Relaxed structures from a DFT study of interstitial H near the interface of ZrO2/SiO2 on Si(001)

They can include metastable forms and reference structures, such as a clean host or a free molecule. Learned potentials proposed many of the starting structures, and made any amorphous part.

A periodic cell (H5O130Si122Zr33, net moment 1 μB), relaxed in r2SCAN:
290
Lattice="10.8885 0 0 0 10.8885 0 1.0815 -0.3679 38.1182" pbc="T T T"
O 2.858 2.741 0.157
O 8.319 8.123 0.221
Si 4.036 3.867 0.297
Si 9.459 9.283 0.293
Si 1.594 1.745 0.429
Si 2.001 7.057 0.404
Si 4.103 9.394 0.441
Si 7.198 6.984 0.516
Si 7.511 1.809 0.588
Si 9.184 3.587 0.627
Si 2.825 0.062 1.632
Si 0.241 8.159 1.569
Si 8.48 0.031 1.741
Si 5.674 2.791 1.671
Si 3.031 5.469 1.74
Si 8.306 5.394 1.815
Si 5.633 8.204 1.768
Si 0.104 2.771 1.873
Si 4.272 1.386 2.996
Si 9.783 6.802 3.02
Si 1.531 9.541 3.023
Si 1.563 4.164 3.092
Si 7.033 9.581 3.073
Si 9.786 1.304 3.218
Si 6.927 4.111 3.18
Si 4.343 6.81 3.152
Si 5.627 0.035 4.409
Si 2.929 2.744 4.401
Si 2.912 8.195 4.411
Si 8.403 8.172 4.395
Si 8.349 2.713 4.465
Si 0.214 5.495 4.463
Si 0.256 10.843 4.519
Si 5.645 5.472 4.559
Si 1.607 1.377 5.816
Si 6.981 1.369 5.809
Si 4.252 4.085 5.829
Si 9.734 4.097 5.802
Si 1.568 6.85 5.809
Si 7.058 6.841 5.832
Si 4.285 9.548 5.791
Si 9.735 9.502 5.823
Si 8.36 0 7.142
Si 2.95 0.021 7.19
Si 0.214 2.732 7.161
Si 5.636 2.733 7.169
Si 2.909 5.475 7.163
Si 8.393 5.453 7.193
Si 0.205 8.162 7.193
Si 5.661 8.194 7.166
Si 9.717 1.362 8.507
Si 1.562 4.117 8.524
Si 7 4.084 8.53
Si 4.294 6.811 8.523
Si 1.57 9.531 8.532
Si 7.027 9.549 8.536
Si 4.314 1.381 8.557
Si 9.744 6.809 8.57
Si 5.692 0.025 9.904
Si 11.056 -0.019 9.865
Si 8.348 2.706 9.885
Si 2.952 2.784 9.873
Si 5.647 5.446 9.894
Si 11.097 5.442 9.92
Si 2.95 8.18 9.891
Si 8.367 8.179 9.912
Si 1.56 1.38 11.116
Si 9.686 4.078 11.233
Si 4.351 9.535 11.236
Si 7.027 1.357 11.324
Si 4.316 4.105 11.309
Si 1.585 6.819 11.255
Si 6.988 6.816 11.257
Si 9.706 9.537 11.305
Si 2.963 0.083 12.446
Si 11.06 2.652 12.484
Si 2.963 5.512 12.646
Si 8.338 5.456 12.607
Si 11.109 8.172 12.617
Si 8.33 -0.039 12.738
Si 5.675 2.726 12.695
Si 5.678 8.179 12.669
Si 1.533 4.038 13.762
Si 1.666 9.602 13.795
Si 4.28 1.308 13.975
Si 9.782 1.32 13.983
Si 9.732 6.806 13.965
Si 7.013 4.119 14.065
Si 4.253 6.916 14.09
Si 7.002 9.477 14.194
Si 2.626 2.51 15.118
Si 10.938 5.181 15.119
Si 0.556 0.174 15.221
Si 8.723 2.972 15.237
Si 3.281 8.77 15.268
Si 5.097 10.397 15.284
Si 5.847 5.757 15.353
Si 8.239 7.833 15.491
O 1.565 1.384 15.654
O 9.843 4.085 15.726
O 7.054 6.759 15.815
H 0.836 5.812 16.202
O 3.053 3.306 16.469
O 8.158 2.214 16.57
O 11.212 10.247 16.629
H 5.372 -0.058 16.684
O 2.501 8.649 16.738
O 5.101 5.387 16.757
O 8.932 8.085 16.966
Si 1.297 9.355 17.596
Si 2.59 3.353 18.02
O 6.499 3.595 17.995
O 10.037 5.901 18.038
Si 7.865 2.729 18.076
O 1.074 3.966 18.146
Si 5.297 4.66 18.177
Si 9.794 7.497 18.219
O 11.236 8.228 18.265
O 2.674 1.873 18.638
O 9.246 3.455 18.569
O 3.824 4.189 18.691
Si 10.512 4.493 18.709
O 1.981 10.237 18.767
O 7.447 1.501 19.012
O 5.867 5.627 19.349
Si 2.102 0.729 19.618
O 8.986 7.75 19.631
O 0.61 1.236 20.022
O 6.666 10.058 19.992
Si 7.564 0.511 20.269
O 10.726 4.758 20.285
O 9.162 0.211 20.41
Si 6.359 5.207 20.834
O 2.982 0.55 20.951
O 7.807 4.51 21.001
Si 10.378 0.983 21.129
Si 9.213 7.983 21.224
Zr 5.987 8.797 21.343
O 5.334 4.129 21.51
O 6.391 6.648 21.581
O 10.469 8.853 21.558
O 7.163 1.149 21.687
Zr 9.613 4.405 21.832
O 3.313 5.691 21.821
O 10.023 2.388 21.936
O 4.122 8.199 21.932
O 9.288 6.562 22.062
O 7.896 8.606 22.06
O 2.896 3.109 22.256
Si 3.968 4.298 22.324
O 1.528 7.478 22.321
O 10.903 0.199 22.449
Si 3.055 7.131 22.493
H 0.959 5.709 22.555
O 5.38 10.259 22.625
Zr 3.212 1.029 22.9
O 11.432 4.967 23.055
Zr 0.671 9.161 23.213
O 2.543 9.874 23.349
Zr 7.628 6.666 23.411
O 5.05 1.956 23.548
Zr 6.661 0.806 23.589
O 1.536 1.75 23.794
O 3.972 4.501 23.985
O 8.96 4.817 23.952
O 6.554 5.03 23.962
Zr 10.418 1.476 24.089
O 8.431 1.985 24.073
O 5.916 7.627 24.113
O 3.392 7.169 24.153
Zr 4.438 9.188 24.206
Zr 1.947 3.694 24.309
O 11.454 7.773 24.792
Zr 10.435 5.949 24.937
O 8.758 7.423 24.902
O 10.638 10.529 24.858
O 6.22 10.132 24.977
O 3.713 0.34 25.053
Zr 5.079 5.944 25.123
Zr 7.541 3.585 25.153
O 10.965 3.175 25.288
O 6.598 1.677 25.612
Zr 4.517 2.27 25.634
O 1.429 5.456 25.567
O 2.669 3.02 26.101
O 5.63 4.036 26.097
Zr 2.158 7.316 26.141
O 3.719 8.794 26.126
O 6.702 6.314 26.473
O 8.556 9.794 26.627
O 3.789 6.043 26.657
O 9.787 5.986 26.778
Zr 6.724 -0.202 26.865
Zr 8.28 7.636 26.921
Zr 10.485 10.401 26.929
O 1.43 0.805 26.963
O 8.023 3.769 27.044
O 1.277 9.137 26.993
Zr 3.026 10.526 26.984
O 9.901 1.483 27.094
Zr 0.912 2.762 27.277
O 4.707 0.885 27.403
O 6.475 8.834 27.703
Zr 6.496 4.924 28.036
O 9.973 7.999 28.13
O 1.891 6.886 28.197
O 7.254 1.141 28.321
O 10.369 3.936 28.365
Zr 8.882 2.474 28.543
O 2.2 3.814 28.488
O 4.877 3.718 28.639
Zr 3.37 5.488 28.665
O 8.014 6.225 28.707
Zr 9.943 5.888 28.937
O 5.218 6.413 29.016
O 2.8 9.713 28.968
O 10.605 10.369 29.038
Zr 0.856 8.547 29.12
Zr 5.569 1.889 29.328
O 0.869 1.895 29.507
O 7.297 3.478 29.549
Zr 5.775 8.354 29.558
O 5.385 10.521 29.812
O 3.69 1.523 30.016
O 11.047 7.006 30.284
Zr 2.321 2.991 30.374
O 9.236 1.88 30.462
O 2.864 5.148 30.554
O 7.399 8.255 30.558
Zr 3.56 10.371 30.669
Zr 10.883 0.512 30.77
O 9.542 4.687 30.936
O 0.998 9.41 31.042
O 4.407 8.504 31.08
O 5.835 2.504 31.409
Zr 7.906 3.26 31.574
O 1.939 0.921 31.79
O 1.037 3.71 31.87
Si 7.705 8.44 32.133
O 3.513 3.409 32.239
Si 10.567 4.541 32.168
O 7.056 4.963 32.253
Zr 11.174 7.937 32.337
O 9.172 7.896 32.404
O 9.864 0.079 32.469
O 2.41 7.247 32.463
O 7.431 9.981 32.522
Si 4.831 2.616 32.691
Zr 2.521 5.21 32.667
O 7.81 1.731 32.832
O 11.219 5.866 32.809
O 6.508 7.612 32.947
O 3.169 9.873 32.895
Si 8.395 0.262 33.125
O 4.253 1.142 33.079
Si 2.734 0.518 33.174
O 4.729 5.968 33.176
Zr 4.068 8.004 33.181
O 9.756 3.637 33.283
Si 6.376 5.963 33.291
O 5.44 3.328 34.031
O 11.192 8.759 34.149
O 1.91 0.82 34.496
O 2.409 5.23 34.633
O 8.263 0.089 34.748
O 7.196 5.852 34.697
Si 9.979 3.47 34.936
O 3.399 7.64 35.036
O 11.504 2.914 35.28
O 9.246 7.495 35.444
O 8.785 2.536 35.462
O 3.483 2.565 35.521
O 9.639 4.941 35.505
Si 1.951 1.982 35.636
Si 5.111 2.816 35.562
Si 10.739 8.169 35.576
O 6.197 1.589 35.715
Si 8.481 6.084 35.676
Si 2.42 6.479 35.659
Si 7.81 1.266 35.76
O 11.805 7.012 35.948
O 5.437 3.82 36.81
O 10.792 9.252 36.817
O 1.865 1.282 37.097
O 2.85 5.899 37.117
O 7.848 6.02 37.172
O 8.153 0.798 37.258
H 5.835 9.595 37.348
H 10.753 3.642 37.417
O 4.103 7.889 38.083

A periodic cell (H5O130Si122Zr33, net moment 1 μB), relaxed in r2SCAN:
290
Lattice="10.8885 0 0 0 10.8885 0 1.0815 -0.3679 38.1182" pbc="T T T"
O 2.863 2.739 0.161
O 8.324 8.121 0.225
Si 4.04 3.866 0.3
Si 9.463 9.282 0.295
Si 1.598 1.744 0.432
Si 2.005 7.056 0.405
Si 4.107 9.393 0.446
Si 7.202 6.982 0.519
Si 7.515 1.808 0.589
Si 9.188 3.586 0.63
Si 2.829 0.06 1.637
Si 0.245 8.157 1.572
Si 8.484 0.03 1.744
Si 5.678 2.79 1.675
Si 3.034 5.468 1.744
Si 8.311 5.392 1.82
Si 5.637 8.202 1.773
Si 0.108 2.769 1.877
Si 4.277 1.385 3.001
Si 9.788 6.8 3.025
Si 1.536 9.538 3.028
Si 1.567 4.162 3.097
Si 7.038 9.579 3.078
Si 9.79 1.301 3.222
Si 6.932 4.109 3.185
Si 4.347 6.807 3.157
Si 5.632 0.033 4.414
Si 2.934 2.742 4.406
Si 2.917 8.193 4.417
Si 8.408 8.171 4.401
Si 8.354 2.711 4.471
Si 0.219 5.493 4.469
Si 0.261 10.841 4.524
Si 5.65 5.47 4.565
Si 1.612 1.375 5.822
Si 6.987 1.366 5.815
Si 4.257 4.083 5.836
Si 9.739 4.094 5.808
Si 1.573 6.847 5.815
Si 7.063 6.839 5.838
Si 4.29 9.545 5.797
Si 9.74 9.5 5.83
Si 2.956 0.019 7.197
Si 8.366 -0.002 7.151
Si 0.219 2.729 7.168
Si 5.642 2.731 7.176
Si 2.914 5.472 7.171
Si 8.398 5.451 7.199
Si 0.21 8.16 7.2
Si 5.667 8.192 7.174
Si 9.723 1.36 8.515
Si 1.567 4.114 8.533
Si 7.006 4.082 8.538
Si 4.3 6.808 8.531
Si 1.576 9.528 8.54
Si 7.033 9.546 8.545
Si 4.32 1.379 8.564
Si 9.75 6.806 8.578
Si 5.698 0.023 9.913
Si 11.062 -0.022 9.873
Si 8.354 2.704 9.896
Si 2.96 2.782 9.882
Si 5.654 5.444 9.904
Si 11.103 5.439 9.93
Si 2.956 8.177 9.9
Si 8.373 8.175 9.922
Si 1.567 1.377 11.123
Si 9.692 4.077 11.247
Si 4.358 9.532 11.245
Si 7.033 1.357 11.335
Si 4.325 4.101 11.32
Si 1.592 6.815 11.265
Si 6.996 6.811 11.269
Si 9.713 9.534 11.313
Si 2.97 0.079 12.454
Si 11.07 2.65 12.492
Si 8.343 5.452 12.626
Si 11.115 8.168 12.627
Si 8.336 -0.042 12.746
Si 5.684 2.725 12.711
Si 2.972 5.508 12.657
Si 5.686 8.176 12.679
Si 1.543 4.032 13.774
Si 1.673 9.598 13.803
Si 4.285 1.304 13.983
Si 9.791 1.317 13.989
Si 9.74 6.805 13.979
Si 7.019 4.114 14.091
Si 4.262 6.912 14.1
Si 7.009 9.476 14.204
Si 2.633 2.502 15.132
Si 10.95 5.18 15.128
Si 0.562 0.169 15.229
Si 8.739 2.965 15.252
Si 3.288 8.765 15.276
Si 5.103 10.393 15.294
Si 5.853 5.761 15.376
Si 8.247 7.837 15.505
O 1.572 1.377 15.669
O 9.858 4.081 15.737
O 7.065 6.761 15.831
H 0.854 5.812 16.206
O 3.071 3.292 16.483
O 8.198 2.198 16.59
O 11.213 10.235 16.635
H 5.377 -0.061 16.694
O 2.504 8.64 16.746
O 5.101 5.413 16.783
O 8.935 8.099 16.985
Si 1.302 9.35 17.602
Si 2.601 3.351 18.032
O 6.517 3.603 17.952
O 10.036 5.903 18.02
Si 7.878 2.737 18.083
O 1.084 3.97 18.141
Si 5.316 4.66 18.189
Si 9.797 7.495 18.228
O 11.248 8.22 18.287
O 9.256 3.463 18.592
O 2.661 1.874 18.661
O 3.842 4.181 18.703
Si 10.523 4.503 18.707
O 1.984 10.231 18.773
O 7.419 1.53 19.03
O 5.914 5.598 19.368
Si 2.107 0.718 19.635
O 9.014 7.735 19.657
O 6.659 10.05 19.96
O 0.62 1.202 20.073
O 9.158 0.195 20.344
Si 7.557 0.5 20.252
O 10.771 4.815 20.269
Si 6.414 5.199 20.861
O 3.003 0.523 20.953
Si 10.327 0.986 21.121
O 7.866 4.554 21.088
Si 9.241 7.989 21.25
Zr 6.016 8.814 21.345
H 1.162 7.43 21.353
O 5.368 4.125 21.52
O 10.57 8.789 21.537
O 6.414 6.668 21.578
O 7.181 1.094 21.695
O 3.333 5.663 21.744
O 4.129 8.185 21.831
O 9.991 2.396 21.901
Zr 9.751 4.438 21.881
O 9.34 6.592 22.125
O 7.937 8.641 22.056
O 2.911 3.087 22.207
O 1.586 7.502 22.216
Si 3.979 4.273 22.298
Si 3.144 7.085 22.436
O 10.73 0.177 22.472
O 5.356 10.255 22.623
Zr 3.213 1.041 22.897
O 11.327 4.782 23.203
Zr 11.505 9.283 23.292
O 2.504 9.858 23.327
Zr 7.612 6.631 23.408
O 5.049 1.963 23.55
Zr 6.65 0.802 23.598
O 1.489 1.75 23.709
O 6.482 5.018 23.935
O 3.917 4.51 23.954
O 8.87 4.857 24.002
Zr 10.383 1.512 24.112
O 8.403 2.005 24.07
O 3.35 7.168 24.076
O 5.88 7.62 24.096
Zr 4.428 9.192 24.212
Zr 1.877 3.722 24.253
O 11.477 7.794 24.718
Zr 10.446 5.965 24.834
O 8.748 7.463 24.862
O 10.661 10.548 24.879
O 3.687 0.32 25.035
O 6.194 10.125 24.977
Zr 7.499 3.602 25.143
Zr 5.049 5.933 25.11
O 10.964 3.091 25.354
O 6.582 1.667 25.619
Zr 4.484 2.256 25.64
O 1.405 5.46 25.559
O 2.642 3.013 26.064
O 5.594 4.038 26.091
O 3.693 8.763 26.1
Zr 2.123 7.296 26.153
O 6.7 6.302 26.436
O 3.76 6.05 26.646
O 8.543 9.802 26.598
O 9.806 6.021 26.721
Zr 6.713 -0.192 26.868
Zr 8.286 7.631 26.874
O 1.428 0.775 26.994
O 8.004 3.767 27.037
O 1.267 9.117 26.989
Zr 10.462 10.376 26.968
Zr 3.02 10.504 26.981
O 9.887 1.45 27.132
Zr 0.922 2.737 27.281
O 4.694 0.865 27.398
O 6.466 8.836 27.692
Zr 6.497 4.926 28.026
O 9.974 8.038 28.094
O 1.853 6.855 28.196
O 7.245 1.145 28.327
O 10.371 3.939 28.344
Zr 8.877 2.486 28.542
O 2.218 3.797 28.484
O 4.878 3.72 28.639
Zr 3.369 5.477 28.662
O 8.03 6.223 28.67
Zr 9.962 5.897 28.875
O 5.217 6.414 28.996
O 2.807 9.684 28.961
Zr 0.857 8.544 29.127
O 10.611 10.364 29.059
Zr 5.568 1.892 29.333
O 0.867 1.898 29.522
Zr 5.777 8.355 29.548
O 7.292 3.487 29.55
O 5.383 10.516 29.812
O 3.688 1.515 30.017
O 11.02 7.016 30.27
Zr 2.324 2.988 30.377
O 9.232 1.877 30.459
O 2.857 5.153 30.549
O 7.397 8.246 30.555
Zr 3.557 10.361 30.667
Zr 10.883 0.518 30.783
O 9.544 4.676 30.926
O 1.012 9.408 31.047
O 4.409 8.497 31.076
O 5.836 2.505 31.409
Zr 7.91 3.266 31.571
O 1.942 0.922 31.797
O 1.043 3.709 31.873
Si 7.702 8.441 32.129
O 3.52 3.416 32.236
Si 10.568 4.539 32.158
O 7.058 4.966 32.255
Zr 11.17 7.936 32.336
O 9.17 7.904 32.408
O 9.862 0.081 32.478
O 2.41 7.247 32.462
O 7.428 9.985 32.511
Si 4.835 2.621 32.694
Zr 2.52 5.211 32.667
O 7.811 1.735 32.832
O 11.218 5.867 32.797
O 6.507 7.614 32.949
O 3.181 9.875 32.894
Si 8.389 0.265 33.124
O 4.256 1.15 33.088
Si 2.742 0.519 33.178
O 4.731 5.968 33.177
Zr 4.071 8.003 33.179
O 9.76 3.637 33.28
Si 6.378 5.965 33.292
O 5.442 3.334 34.035
O 11.195 8.755 34.15
O 1.918 0.815 34.502
O 2.406 5.232 34.632
O 8.253 0.087 34.747
O 7.198 5.854 34.7
Si 9.982 3.469 34.933
O 3.401 7.64 35.035
O 11.506 2.912 35.28
O 9.249 7.494 35.448
O 8.789 2.533 35.459
O 3.484 2.569 35.525
O 9.641 4.939 35.505
Si 1.954 1.981 35.638
Si 5.112 2.82 35.564
Si 10.742 8.168 35.578
O 6.198 1.593 35.719
Si 8.484 6.082 35.678
Si 2.423 6.48 35.66
Si 7.81 1.267 35.76
O 11.809 7.012 35.953
O 5.438 3.822 36.814
O 10.794 9.251 36.819
O 1.869 1.282 37.101
O 2.856 5.899 37.117
O 7.854 6.018 37.175
O 8.156 0.799 37.259
H 10.758 3.641 37.421
H 5.84 9.595 37.354
O 4.108 7.888 38.087

A periodic cell (H5O130Si122Zr33, charge -1), relaxed in r2SCAN:
290
Lattice="10.8885 0 0 0 10.8885 0 1.0815 -0.3679 38.1182" pbc="T T T"
O 2.867 2.729 0.187
Si 4.043 3.858 0.313
O 8.322 8.113 0.25
Si 9.466 9.269 0.301
Si 1.6 1.734 0.44
Si 2.004 7.035 0.4
Si 4.106 9.376 0.44
Si 7.202 6.97 0.527
Si 7.517 1.794 0.587
Si 9.189 3.572 0.631
Si 2.829 0.044 1.631
Si 0.247 8.138 1.568
Si 8.485 0.018 1.743
Si 5.682 2.775 1.675
Si 3.031 5.456 1.749
Si 8.31 5.376 1.82
Si 5.633 8.19 1.773
Si 0.106 2.755 1.881
Si 4.276 1.367 2.993
Si 9.788 6.783 3.018
Si 1.535 9.521 3.02
Si 1.565 4.148 3.095
Si 7.036 9.566 3.072
Si 9.787 1.287 3.221
Si 6.931 4.093 3.183
Si 4.344 6.795 3.155
Si 5.628 0.015 4.406
Si 2.931 2.723 4.395
Si 2.912 8.178 4.411
Si 8.405 8.153 4.388
Si 8.35 2.694 4.466
Si 0.214 5.477 4.462
Si 0.258 10.822 4.515
Si 5.646 5.453 4.557
Si 6.981 1.347 5.804
Si 1.609 1.356 5.808
Si 4.251 4.064 5.822
Si 9.735 4.077 5.798
Si 1.568 6.83 5.804
Si 7.06 6.821 5.824
Si 4.286 9.529 5.786
Si 9.736 9.48 5.815
Si 8.36 -0.026 7.132
Si 2.95 0 7.181
Si 0.214 2.708 7.151
Si 5.634 2.71 7.16
Si 8.391 5.432 7.184
Si 2.906 5.451 7.153
Si 0.203 8.14 7.185
Si 5.661 8.172 7.157
Si 9.716 1.336 8.491
Si 4.312 1.359 8.547
Si 1.56 4.093 8.513
Si 6.998 4.061 8.517
Si 4.293 6.786 8.507
Si 1.568 9.508 8.518
Si 7.026 9.524 8.526
Si 9.743 6.785 8.559
Si 11.054 -0.043 9.849
Si 5.69 0 9.891
Si 8.345 2.678 9.865
Si 2.95 2.761 9.861
Si 5.64 5.42 9.879
Si 11.092 5.414 9.908
Si 2.947 8.154 9.87
Si 8.364 8.15 9.899
Si 1.556 1.356 11.1
Si 9.68 4.045 11.215
Si 1.586 6.792 11.233
Si 6.983 6.783 11.239
Si 4.346 9.506 11.215
Si 7.024 1.336 11.305
Si 4.312 4.08 11.297
Si 9.705 9.511 11.283
Si 2.96 0.054 12.423
Si 11.056 2.627 12.468
Si 8.32 5.409 12.585
Si 2.958 5.487 12.631
Si 5.671 8.147 12.644
Si 11.108 8.142 12.589
Si 8.328 -0.063 12.709
Si 5.672 2.701 12.681
Si 1.526 4.015 13.747
Si 1.663 9.572 13.766
Si 4.275 1.28 13.949
Si 9.723 6.763 13.909
Si 9.777 1.29 13.96
Si 6.999 4.085 14.069
Si 4.253 6.884 14.073
Si 6.996 9.453 14.151
Si 2.626 2.486 15.095
Si 10.917 5.153 15.098
Si 0.554 0.145 15.191
Si 8.71 2.923 15.231
Si 3.286 8.745 15.235
Si 5.1 10.371 15.254
Si 5.836 5.733 15.362
Si 8.239 7.806 15.415
O 1.562 1.359 15.612
O 9.825 4.051 15.692
O 7.055 6.742 15.767
H 0.802 5.81 16.173
O 3.061 3.275 16.44
O 8.159 2.136 16.548
O 11.216 10.218 16.592
H 5.38 -0.087 16.653
O 2.512 8.627 16.698
O 5.102 5.403 16.774
O 8.979 8.08 16.844
Si 1.303 9.322 17.561
O 6.442 3.511 17.871
Si 7.826 2.683 18.048
Si 2.556 3.345 17.986
O 1.036 3.958 18.036
O 9.996 5.89 18.012
Si 9.781 7.496 18.144
Si 5.292 4.611 18.174
O 11.251 8.177 18.191
O 9.195 3.449 18.495
O 2.6 1.867 18.608
O 3.797 4.168 18.66
Si 10.477 4.465 18.657
O 1.985 10.215 18.717
O 7.401 1.483 19.015
O 5.929 5.499 19.356
O 8.92 7.866 19.473
Si 2.035 0.708 19.576
O 11.409 1.149 19.953
O 6.564 10.083 20.076
O 10.753 4.658 20.219
Si 7.473 0.532 20.318
O 9.062 0.21 20.472
O 2.912 0.559 20.915
Si 6.396 5.144 20.879
Si 10.332 0.95 21.123
O 7.798 4.381 21.082
Si 9.198 7.996 21.08
O 10.483 8.85 21.36
O 5.304 4.117 21.538
O 6.384 6.633 21.547
Zr 5.957 8.793 21.451
O 7.056 1.219 21.711
O 9.147 6.489 21.708
Zr 9.704 4.452 21.843
O 3.305 5.739 21.776
O 4.079 8.233 21.841
O 10.035 2.365 21.917
O 7.934 8.612 22.018
O 2.865 3.143 22.26
Si 3.927 4.344 22.312
O 1.537 7.568 22.313
O 10.897 0.164 22.43
Si 3.044 7.166 22.471
O 5.279 10.355 22.678
Zr 3.149 0.965 22.852
O 11.305 4.836 23.18
Zr 11.44 9.077 23.154
Zr 7.709 6.746 23.343
H 10.152 7.545 23.359
O 2.544 9.918 23.396
Zr 6.576 0.905 23.625
O 4.881 1.985 23.701
O 1.574 1.778 23.782
O 6.539 5.121 23.925
Zr 10.423 1.517 24.033
O 3.897 4.588 23.963
O 8.92 5.018 23.956
O 5.909 7.719 23.98
O 8.416 2.099 24.057
O 3.412 7.228 24.132
Zr 1.834 3.84 24.207
Zr 4.404 9.249 24.261
Zr 10.516 6.201 24.775
O 10.589 10.625 24.892
O 8.596 7.545 24.976
O 0.731 7.965 24.968
O 6.273 10.197 24.976
Zr 7.59 3.712 25.116
Zr 5.089 6.01 25.058
O 3.732 0.331 25.203
O 10.998 3.081 25.333
O 1.435 5.514 25.517
O 6.623 1.735 25.642
Zr 4.57 2.286 25.82
O 2.716 3.032 25.979
O 5.656 4.071 26.028
Zr 2.209 7.33 26.207
O 3.783 8.776 26.194
O 6.666 6.365 26.487
O 3.825 6.015 26.656
O 9.821 6.1 26.695
O 8.608 9.832 26.707
Zr 6.814 -0.158 26.864
Zr 8.301 7.664 26.934
Zr 10.556 10.419 26.941
O 1.503 0.816 27.038
O 8.041 3.809 27.045
O 1.367 9.18 27.115
Zr 3.078 10.508 27.062
O 9.961 1.486 27.201
Zr 0.951 2.763 27.226
O 4.755 0.945 27.482
O 6.46 8.91 27.728
Zr 6.529 4.965 28.003
O 10.044 8.039 28.149
O 1.899 6.849 28.238
O 7.301 1.192 28.33
O 10.434 3.979 28.327
O 2.28 3.762 28.459
Zr 8.931 2.54 28.564
O 4.933 3.708 28.566
Zr 3.404 5.463 28.645
O 8.075 6.22 28.688
Zr 10.025 5.942 28.835
O 5.233 6.428 29.041
O 2.896 9.684 29.068
O 10.655 10.381 29.081
Zr 0.897 8.572 29.177
Zr 5.634 1.914 29.36
O 0.86 1.929 29.571
O 7.309 3.499 29.579
Zr 5.778 8.369 29.561
O 5.456 10.574 29.89
O 3.73 1.552 30.041
O 11.061 7.014 30.306
Zr 2.336 2.989 30.38
O 9.233 1.884 30.484
O 2.881 5.126 30.548
O 7.4 8.237 30.566
Zr 3.642 10.419 30.731
Zr 10.891 0.527 30.796
O 9.562 4.662 30.95
O 4.476 8.535 31.143
O 0.988 9.421 31.103
O 5.852 2.539 31.442
Zr 7.931 3.279 31.583
O 1.972 0.926 31.818
O 1.064 3.715 31.899
Si 7.705 8.451 32.136
Si 10.584 4.537 32.176
O 3.522 3.417 32.275
O 7.085 4.984 32.279
Zr 11.167 7.93 32.338
O 9.17 7.915 32.431
O 9.873 0.103 32.51
O 2.427 7.254 32.464
O 7.436 9.999 32.509
Si 4.846 2.635 32.715
Zr 2.528 5.217 32.656
O 11.226 5.865 32.826
O 7.812 1.751 32.864
O 3.2 9.884 32.948
O 6.524 7.629 32.982
Si 8.394 0.277 33.129
O 4.275 1.157 33.111
Si 2.754 0.527 33.203
O 4.746 5.974 33.192
Zr 4.082 8.007 33.19
O 9.781 3.634 33.307
Si 6.391 5.979 33.305
O 5.451 3.344 34.062
O 11.21 8.745 34.17
O 1.924 0.829 34.523
O 2.415 5.223 34.634
O 7.197 5.856 34.724
O 8.244 0.081 34.756
Si 9.99 3.467 34.95
O 3.406 7.635 35.062
O 11.513 2.92 35.317
O 8.805 2.525 35.489
O 9.64 4.931 35.535
O 9.257 7.487 35.475
O 3.492 2.573 35.561
Si 5.119 2.825 35.58
Si 10.756 8.154 35.586
O 6.203 1.599 35.748
Si 1.961 1.991 35.655
Si 8.487 6.078 35.689
Si 2.43 6.467 35.659
Si 7.814 1.262 35.764
O 11.816 6.998 35.982
O 5.443 3.824 36.837
O 10.799 9.239 36.833
O 1.871 1.28 37.116
O 2.86 5.873 37.12
O 7.851 6.011 37.189
O 8.157 0.78 37.265
H 5.84 9.575 37.348
H 10.768 3.638 37.431
O 4.107 7.87 38.094
